DFT results

Crystal; Functional; Remark; Result
amorphous Al2O3/Ta3Bi interface; DFT-r2SCAN; a learned potential made the glass; "vacuum work function of the electrode cleaved from the insulator 4.21 eV; ideal work of separation with unrelaxed surfaces 0.415 J/m²"
cubic RuTe2(110) grown on trigonal HfSe2(0001), lattice match 2; r2SCAN+rVV10; -; "ideal work of separation 0.209 J/m²; shortest nearest-neighbor distance across the interface 3.02 Å; interfacial dipole -0.296 eV"
hexagonal Zr(0001) grown on cubic BN(110); r2SCAN+rVV10; this method failed a lab check: work of separation; ideal work of separation 2.77 J/m²
cubic ZnGa2O4(110) covered by L12 Ni3Si(110); r2SCAN+rVV10 with HSE06 band edges; this method failed a lab check: a barrier's change between two metals on one substrate; "n-type Schottky barrier height 0.969 eV; p-type Schottky barrier height 3.45 eV"
Pmc21 AlGaN2(110) [wurtzite (10-10)] on Pc Ag2ZnSiS4(010); r2SCAN+rVV10; -; "ideal work of separation 0.819 J/m²; shortest nearest-neighbor distance across the interface 2.01 Å; interfacial dipole -0.535 eV"
hexagonal NbN(10-10) grown on cubic IrP3(100); r2SCAN+rVV10; this method failed a lab check: work of separation; ideal work of separation 1.25 J/m²
Bi2Te2S/SiH van der Waals heterostructure; r2SCAN+rVV10 with HSE06 band edges; this method failed a lab check: barrier for holes; valence band offset of SiH with respect to Bi2Te2S 0.100 eV
hexagonal TaS2(0001) grown on rhombohedral KNdS2(10-14); r2SCAN+rVV10; this method failed a lab check: work of separation; ideal work of separation 0.441 J/m²
P63/mmc CuS(0001) on C2/m Zn2V2O7(021); r2SCAN+rVV10 with HSE06 band edges; this method failed a lab check: a barrier's change between two metals on one substrate; "n-type Schottky barrier height 0.385 eV; p-type Schottky barrier height 3.07 eV"
rhombohedral Bi2Te2Se(0001) grown on rhombohedral Al2O3(0001); r2SCAN+rVV10; -; "ideal work of separation 0.412 J/m²; shortest nearest-neighbor distance across the interface 3.01 Å; interfacial dipole -0.612 eV"
cubic BeSe(110) on a hexagonal MoSe2(0001) substrate; r2SCAN+rVV10 with HSE06 band edges; -; "valence band offset of BeSe with respect to MoSe2 -1.09 eV; conduction band offset of BeSe with respect to MoSe2 0.846 eV"
R-3m PtCoO2(0001) on R-3m NaInS2(10-14); r2SCAN+rVV10 with HSE06 band edges; this method failed a lab check: a barrier's change between two metals on one substrate; "n-type Schottky barrier height 0.112 eV; p-type Schottky barrier height 2.69 eV"
P6/mmm VB2(10-11) on R-3m Ba2NF(10-14); r2SCAN+rVV10; -; "shortest nearest-neighbor distance across the interface 1.46 Å; interfacial dipole 2.88 eV"
CdS0.625Se0.375/Al0.125Ga0.875Sb on InAs(110); HSE06 with spin–orbit coupling; this method failed a lab check: barrier for electrons; conduction band offset of Al0.125Ga0.875Sb with respect to CdS0.625Se0.375 0.868 eV
tetragonal CdSnP2(110) on a rhombohedral RbNdSe2(10-11) substrate; r2SCAN+rVV10 with HSE06 band edges; 4f levels left out; "valence band offset of CdSnP2 with respect to RbNdSe2 0.891 eV; conduction band offset of CdSnP2 with respect to RbNdSe2 -0.419 eV"
6H SiC(10-10) covered by tetragonal BaNb7O9(001); r2SCAN+rVV10 with HSE06 band edges; this method failed a lab check: a barrier's change between two metals on one substrate; "n-type Schottky barrier height 1.50 eV; p-type Schottky barrier height 1.41 eV"